Computed values

compound  theory  remark  result
tetragonal MoSi2(001)/cubic YNiSb(100)  r2SCAN+rVV10  -  shortest distance across 2.17 Å; interface dipole 1.05 eV
Ni(001) in contact with MoN(0001) (δ-MoN structure)  r2SCAN+rVV10  -  work of separation 3.91 J/m²; work of adhesion (at most twice the metal's surface energy) 3.91 J/m²; contact angle 70.1 degrees; spacing 1.17 Å
Fm-3m K2Se(110) on I-42d CuGaSe2(110)  r2SCAN+rVV10 with HSE06 band edges  -  valence offset (film less substrate) -1.01 eV; conduction offset (film less substrate) 0.589 eV
Ru3Rh/a-HfSiO4  r2SCAN  a learned potential made the glass  work function of the parted electrode 4.53 eV; unrelaxed work of separation 1.01 J/m²
tetragonal NbPd3(101)/trigonal Te(10-10) interface  r2SCAN+rVV10 with HSE06 band edges  this method failed a lab check: a barrier's change between two metals on one substrate  electron barrier 0.221 eV; hole barrier 0.190 eV
palladium in aluminum at 700 K  r2SCAN  -  free energy of segregation to grain boundaries -0.352 eV; volume added per dissolved atom -3.66 Å³
cubic Cs2TeCl6(100)/monoclinic GdNbO4(010)  r2SCAN+rVV10  -  work of separation 0.276 J/m²; shortest distance across 2.97 Å; interface dipole -1.38 eV
Pnma ZrPtGe(001) on F-43m CdTe(100)  r2SCAN+rVV10 with HSE06 band edges  this method failed a lab check: a barrier's change between two metals on one substrate  electron barrier 0.710 eV; hole barrier 0.581 eV
cubic Ni(100)/orthorhombic CrB4(101)  r2SCAN+rVV10  -  work of separation 4.38 J/m²; shortest distance across 1.96 Å; contact potential -0.280 eV
C2/m Ni3Sn4(001) on Pm-3m PbTiO3(100)  r2SCAN+rVV10  -  shortest distance across 1.96 Å; interface dipole 0.496 eV
monolayer ZrNCl stacked on monolayer TiNBr  r2SCAN+rVV10 with HSE06 band edges  this method failed a lab check: barrier for holes  hole barrier from the lower sheet into the upper 0.453 eV
In0.6875Ga0.3125As0.4375P0.5625–In0.625Ga0.375As0.8125P0.1875 heterointerface on a (001) InP substrate  HSE06+SOC  -  electron barrier from the first layer into the second -0.149 eV; hole barrier from the first layer into the second -0.120 eV; calculated first layer's gap 0.994 eV; calculated second layer's gap 0.725 eV
Fm-3m Al(100) on P-4m2 CdZnTe2(100) [zincblende (110)], fit 3  r2SCAN+rVV10  -  shortest distance across 2.67 Å; interface dipole -0.261 eV
tetragonal TiAlN2(001) [rock salt (100)]/orthorhombic Sb2Se3(101) interface  r2SCAN+rVV10 with HSE06 band edges  this method failed a lab check: a barrier's change between two metals on one substrate  electron barrier -0.0220 eV; hole barrier 1.36 eV
cubic Ag(110)/monoclinic GdNbO4(010)  r2SCAN+rVV10  this method failed a lab check: work of separation  work of separation 0.592 J/m²
Fe3Bi/a-Al2O3  r2SCAN  a learned potential made the glass  work function of the parted electrode 4.13 eV; unrelaxed work of separation 0.230 J/m²
film of cubic CaSe(100) on cubic LiZnP(110)  r2SCAN+rVV10 with HSE06 band edges  -  valence offset (film less substrate) -0.738 eV; conduction offset (film less substrate) 0.257 eV
film of tetragonal MgF2(110) on orthorhombic SrZnO2(001)  r2SCAN+rVV10 with HSE06 band edges  -  valence offset (film less substrate) -3.78 eV; conduction offset (film less substrate) 2.00 eV
film of SiO2(101) (P4_12_12) on orthorhombic Zn2PN3(100)  r2SCAN+rVV10 with HSE06 band edges  -  valence offset (film less substrate) -2.18 eV; conduction offset (film less substrate) 1.16 eV
triclinic HfZrO4(001) [baddeleyite (001)]/tetragonal BiOF(001)  r2SCAN+rVV10  -  work of separation 1.61 J/m²; shortest distance across 2.17 Å; interface dipole 1.25 eV
In0.1875Al0.5Ga0.3125N/In0.125Ga0.875N on ZnO(0001)  HSE06+SOC  -  electron barrier from the first layer into the second -0.357 eV; calculated first layer's gap 3.33 eV; calculated second layer's gap 2.69 eV
monoclinic LaTaO4(100)/orthorhombic Sb2Se3(100)  r2SCAN+rVV10  -  work of separation 0.370 J/m²; shortest distance across 2.40 Å; interface dipole -0.412 eV
cubic Cu(100)/orthorhombic ZnO2H2(101) interface  r2SCAN+rVV10 with HSE06 band edges  this method failed a lab check: a barrier's change between two metals on one substrate  electron barrier 1.50 eV; hole barrier 3.42 eV
hexagonal Os(10-10)/tetragonal NbBO4(100) interface, coincidence cell 2  r2SCAN+rVV10 with HSE06 band edges  this method failed a lab check: a barrier's change between two metals on one substrate  electron barrier 1.02 eV; hole barrier 3.28 eV